the elementary step N₂O* → N₂* + O* on O-covered Mo(110) with 10.7 preadsorbed O atoms per nm² (slab area 1.12 × 10⁻¹⁴ cm² per cell) was studied in optB88-vdW//rev-vdW-DF2 (remark: the same calculation in rev-vdW-DF2 missed its lab check on clean surfaces' barriers; the layer rearranges into a higher form than its reference, and a lower one may exist; an adsorbed state may be short-lived; it may split as it lands; the layer has a lower arrangement that the search missed), where its forward activation barrier from the adsorbed reactant equals 0.09 eV.
Within harmonic transition-state theory on RPBE//rev-vdW-DF2, the reaction Ru(Me-amd)2(CO)2* → Ru(Me-amd)2(CO)* + CO* on Al-terminated RuAl(100) precovered with 14.9 Al per nm² (1.61 nm² cell, Me-amd: N,N'-dimethylacetamidinate) (remark: the surface itself rearranges; the saddle has no imaginary mode on a rigid slab; the layer is metastable; an earlier saddle may be higher; may be too fast, as any rise to the separated fragments isn't counted; the reactant is unbound in this method, so this means little) is found to have a base-10 logarithm of the forward reaction rate constant in s⁻¹ at 200 °C of -8.7, a base-10 logarithm of the forward reaction rate constant in s⁻¹ at 300 °C of -5.2 and a base-10 logarithm of the forward reaction rate constant in s⁻¹ at 400 °C of -2.7.
N on O's site in ZrSiO4 (I41/amd) (net spin 1 μB at charge +2 and 0 μB at charge +1, in a metastable form at charge +2) was studied in DFT-r2SCAN (remark: one charge is never the lowest (negative U); the same atoms are lower as another defect; the spin is unsure), where its ΔQ (+2/+1) equals 1.91 amu^½ Å and its max. atomic displacement, +2/+1 equals 0.19 Å.
Within r2SCAN+rVV10, a F atom occupying a Se lattice site in tetragonal MgZnSe₂ (P-4m2) (alloy with ordered site occupancies) is found to have a net atomic charge of F from Bader analysis, defect charge state +1 of -0.93 e and a net atomic charge of F from Bader analysis, defect charge state -1 of -0.96 e.